DFT results

vdW-DF3-opt1 predicts that Hf5Zn [P4/mmm, tetragonal] has a mean atomic volume of 20 A^3/atom.